* CsSmS2 (space group R-3m): r2SCAN+rVV10 heat of formation -2.2 eV atom⁻¹
* HfO2: monoclinic HfO2 with 1 C and 4 H added, in charge state +2, structure a6df62: our DFT code (PBEsol) E − E_start -0.64 eV
* MgOsSi (space group Pnma): PBEsol D_calc 9.13 g/cm^3, DOS at EF 0.64 per eV per atom
* (001) F3OTa surface (space group Immm): r2SCAN+rVV10 E_vac − E_VBM 10.0 eV
* Cu on the Pd(100) seed (−2% strain, 0.5 ML/s deposition at 380 K): PBE step-descent barrier 0.487 eV
* H3SnTi2 (space group I4/mmm): r²SCAN ΔE vs. competing phases 24 meV atom⁻¹, DOS at EF 0.40 per eV per atom
* HPd3Sr (space group Pm-3m): r2SCAN+rVV10 calculated band gap 0.0 eV
* CuScO2 doped to 10^19.4 cm⁻³ with calcium, grown at 1100 °C in 10^−1 bar of hydrogen with anion and copper shares of 0.5 and 1 respectively, and subsequently annealed at 400 °C: HSE06 defect energies in mass-action equilibrium (remark: hydrogen from H2 or its compound with the anion, whichever gives it the lower chemical potential; in holes, at the solubility limit) base-10 logarithm of the doping limit per cm³ 19.06
* (001) Bi2Nb3Rh2 surface (space group P4/mmm): r2SCAN+rVV10 surface energy γ 0.2 J/m^2
* Cu (space group Fm-3m): PBE heat of formation 0.0 eV atom⁻¹
* Al2N2Ti3 (space group R-3m): r2SCAN+rVV10 heat of formation -1.3 eV atom⁻¹
* CsLaRu4P4 (space group P4/mmm): PBE volume per atom 21 A^3/atom
* Ba2LiPt2 (space group C2/c): r²SCAN D_calc 8.58 g/cm^3, ΔE vs. competing phases 40 meV atom⁻¹, E_coh per atom 4.10 eV atom⁻¹, DOS at EF 0.42 per eV per atom
* WO2Cl2 (space group Pmc21): r2SCAN+D4 volume per atom 24 A^3/atom
* Mo5S13V2 (space group R3): LDA heat of formation -1.0 eV atom⁻¹
* Cd2IKO6 (space group R3): r²SCAN heat of formation -1.1 eV atom⁻¹
* AlBrO (space group Pmmn): G0W0@r2SCAN smallest vertical quasi-particle gap at the G₀W₀ level with an r²SCAN reference 7.36 eV, r2SCAN-based G0W0 direct–fundamental gap difference 0.33 eV
* Ca2Ge2MgO7 (space group P-42_1m): r2SCAN+U, scaled to measurement photoluminescence (PL) emission energy of divalent manganese from r2SCAN with a Hubbard U correction 2.43 eV
* (112) tetragonal CaSi2 surface: r²SCAN surface energy γ 0.7 J/m^2
* LaNi2O6Sr (space group R32): r2SCAN+U maximum local moment m_max 1.04 μB, magnetization 0.10 T, abs(P(EF)) 100 %, energy of the lowest non-ferromagnetic order relative to the ferromagnetic state 87 meV per magnetic atom
* 20 µm, 3×10¹⁵ cm⁻³ doped 2H-BP drift layer: Quantum ESPRESSO (PBE) breakdown voltage 633 V, E_crit 0.872 MV/cm, field at which the electron impact ionization coefficient reaches 10⁴ cm⁻¹ 1.13 MV/cm, electron drift velocity at the breakdown field 1.04 10⁷ cm/s
* NbP2 (space group C2/m): r²SCAN magnetic moment per atom 0.0 Bohr magnetons per atom
* Co3P4 (space group C2/m): r²SCAN magnetic moment per atom 0.0 Bohr magnetons per atom
* CdInBr3 (space group Pnma): HSE06 calculated band gap 2.7 eV